DFT results

1. single ruthenium atom on the (110) face of iridium: transition-state theory on PBEsol (remark: the same calculation in r2SCAN+rVV10 missed its lab check on barriers; functionals disagree on its spin; the prefactor is assumed, and may be tenfold off) surface exchange rate per path for the adatom at 25 °C 2.8e-07 s⁻¹, surface exchange rate per path for the adatom at 100 °C 0.0015 s⁻¹, surface exchange rate per path for the adatom at 250 °C 28 s⁻¹, surface exchange rate per path for the adatom at 400 °C 6500 s⁻¹
2. single silicon atom on the (100) face of copper: transition-state theory on r2SCAN+rVV10 (remark: this method missed its lab check on barriers; the prefactor is assumed, and may be tenfold off) surface exchange rate per path for the adatom at 25 °C 61 s⁻¹, surface exchange rate per path for the adatom at 100 °C 10000 s⁻¹, surface exchange rate per path for the adatom at 250 °C 3.5e+06 s⁻¹, surface exchange rate per path for the adatom at 400 °C 9e+07 s⁻¹
3. Co monomer on Ta(110) with a quarter of the first-layer atoms replaced by Sn: transition-state theory on PBEsol with r2SCAN+rVV10's prefactor (remark: not checked against measurements; functionals disagree on its spin; the added element's arrangement is assumed; the prefactor is assumed, and may be tenfold off) surface exchange rate per path for the adatom at 25 °C 190 s⁻¹, surface exchange rate per path for the adatom at 100 °C 22000 s⁻¹, surface exchange rate per path for the adatom at 250 °C 4.7e+06 s⁻¹, surface exchange rate per path for the adatom at 400 °C 9.2e+07 s⁻¹
4. Ru monomer on W(110) with a quarter of the first-layer atoms replaced by Ni: transition-state theory on RPBE with r2SCAN+rVV10's prefactor (remark: not checked against measurements; the added element's arrangement is assumed; the prefactor is assumed, and may be tenfold off) surface exchange rate per path for the adatom at 25 °C 2.7e-10 s⁻¹, surface exchange rate per path for the adatom at 100 °C 6.8e-06 s⁻¹, surface exchange rate per path for the adatom at 250 °C 0.72 s⁻¹, surface exchange rate per path for the adatom at 400 °C 440 s⁻¹
5. W monomer on Ru(0001) with a quarter of the first-layer atoms replaced by Sn: transition-state theory on PBEsol (remark: not checked against measurements; the added element's arrangement is assumed; the prefactor is assumed, and may be tenfold off) surface exchange rate per path for the adatom at 25 °C 1.4e-23 s⁻¹, surface exchange rate per path for the adatom at 100 °C 1.8e-16 s⁻¹, surface exchange rate per path for the adatom at 250 °C 2.2e-08 s⁻¹, surface exchange rate per path for the adatom at 400 °C 0.00066 s⁻¹
6. single ruthenium atom on the (110) face of rhodium: transition-state theory on r2SCAN+rVV10 with PBEsol's prefactor (remark: this method missed its lab check on barriers; functionals disagree on its spin; the slab's magnetism may be an artefact; the prefactor is assumed, and may be tenfold off) surface exchange rate per path for the adatom at 25 °C 0.16 s⁻¹, surface exchange rate per path for the adatom at 100 °C 64 s⁻¹, surface exchange rate per path for the adatom at 250 °C 58000 s⁻¹, surface exchange rate per path for the adatom at 400 °C 2.5e+06 s⁻¹
7. a single Mo adatom on Co(0001) with Ta in a quarter of its top layer: transition-state theory on RPBE (remark: not checked against measurements; the added element's arrangement is assumed; the prefactor is assumed, and may be tenfold off) surface exchange rate per path for the adatom at 25 °C 2.9e-14 s⁻¹, surface exchange rate per path for the adatom at 100 °C 5.7e-09 s⁻¹, surface exchange rate per path for the adatom at 250 °C 0.0063 s⁻¹, surface exchange rate per path for the adatom at 400 °C 14 s⁻¹
8. single Co adatom on one layer of pseudomorphic Cu on Mo(110): transition-state theory on r2SCAN+rVV10 (remark: not checked against measurements; the adatom is metastable, as it's lower once it enters or rearranges the surface; it's partly embedded in the top layer; the added element's arrangement is assumed; the prefactor is assumed, and may be tenfold off; only a scale, as the barrier is under 3 kT) surface exchange rate per path for the adatom at 25 °C 5.7e+12 s⁻¹, surface exchange rate per path for the adatom at 100 °C 5.8e+12 s⁻¹, surface exchange rate per path for the adatom at 250 °C 5.8e+12 s⁻¹, surface exchange rate per path for the adatom at 400 °C 5.9e+12 s⁻¹
9. a single Pt adatom on Ni(110): transition-state theory on r2SCAN+rVV10 with RPBE's prefactor (remark: this method missed its lab check on barriers; the prefactor is assumed, and may be tenfold off) surface exchange rate per path for the adatom at 25 °C 9900 s⁻¹, surface exchange rate per path for the adatom at 100 °C 430000 s⁻¹, surface exchange rate per path for the adatom at 250 °C 3.2e+07 s⁻¹, surface exchange rate per path for the adatom at 400 °C 3.5e+08 s⁻¹
10. single copper atom on the (100) face of palladium: transition-state theory on RPBE with PBEsol's prefactor (remark: the same calculation in r2SCAN+rVV10 missed its lab check on barriers; the slab's magnetism may be an artefact; the prefactor is assumed, and may be tenfold off) surface exchange rate per path for the adatom at 25 °C 0.66 s⁻¹, surface exchange rate per path for the adatom at 100 °C 240 s⁻¹, surface exchange rate per path for the adatom at 250 °C 200000 s⁻¹, surface exchange rate per path for the adatom at 400 °C 8.5e+06 s⁻¹